compound, space group, system, functional, remark, result
single F-for-O substitution in an amorphous oxide with cation composition In:Ga:Zn = 1:3:2, -, "O site, first coordination shell in the undefected structure: 2 Ga (1.84, 1.85 Å) + 1 Zn (1.99 Å)", HSE06 (relaxed in HSE06), "a learned potential made the glass; not checked against measurements; one site in one model; one of its charges may have a lower form; the ion has left its site, so it's more like an interstitial near a neutral vacancy; it settled at another place or with other bonds", charge-state transition level (+/-) under the CBM -0.38 eV
Pd_Mo defect in a free-standing 2H-MoTe2 monolayer, -, -, r2SCAN+rVV10, such values missed their lab check, charge-state transition level (-/2-) under the CBM -0.32 eV
H at an interstitial site in amorphous In-Sn-Zn oxide (In:Sn:Zn = 3:1:2 at. ratio), -, "sample #5, 145 atoms", r2SCAN, a learned potential made the glass; not checked against measurements; the RPA puts such levels lower in energy; the trap may ionise in a larger cell, "E_CBM − ε(+1/-1), each charge state in its own ground-state site -0.99 eV"
Cl on O's site in amorphous In-Ga-Zn oxide (In:Ga:Zn = 1:3:6), -, "at an O site originally bonded to Ga at 1.82 Å, Ga at 1.83 Å, Zn at 1.98 Å", DD-PBE0, "a learned potential made the glass; not checked against measurements; one site in one model; one of its charges may have a lower form; the ion has left its site, so it's more like an interstitial near a neutral vacancy; includes a lasting rearrangement of the glass", charge-state transition level (+/-) under the CBM 0.41 eV
antimonselite (antimony selenide), -, "erbium-on-antimony substitution (Er_Sb), 4c Wyckoff site, 6 Se neighbors, mean distance 2.95 Å", DD-RSH-CAM, the carriers may be the host's own; a charge may not be stable; 4f levels left out, charge-state transition level (0/2-) under the CBM 0.04 eV
"V_O defect in amorphous In-Zn oxide, In/Zn = 1/1", -, "site-averaged (6 sites), O site coordinated by 1 In + 3 Zn", HSE06, "a learned potential made the glass; not checked against measurements; the RPA puts such levels lower in energy; leaves out sites that trap nothing; some of its traps are shallow in r2SCAN, and may ionise in a larger cell", "charge-state transition level (2+/0) under the CBM -0.60 eV; energy separation EC − ET for the +2/0 transition, each charge state having made any downhill hop -0.84 eV"
Cl dopant at the O site of amorphous Ga-Zn-O with cation ratio Ga:Zn = 2:1, -, "O site, first coordination shell in the undefected structure: 2 Ga (1.83, 1.84 Å) + 1 Zn (2.02 Å)", DD-PBE0, a learned potential made the glass; not checked against measurements; one site in one model; one of its charges may have a lower form; includes a lasting rearrangement of the glass, charge-state transition level (+/-) under the CBM 0.40 eV
ferroelectric lithium tantalate, "R3c, No. 161", interstitial titanium atom (Ti_i), HSE06, a lower state may be missing; the guest may have taken a host atom's site; less sure for a partly filled d or f shell; a charge may not be stable; the host's gap is unsure; this method missed its lab check, charge-state transition level (2+/+) under the CBM 0.49 eV
2H-molybdenum disulfide, "P6_3/mmc, No. 194", interstitial ruthenium atom (Ru_i), DD-RSH-CAM, a lower state may be missing; less sure for a partly filled d or f shell; a charge may not be stable; this method missed its lab check, charge-state transition level (-/2-) under the CBM 0.11 eV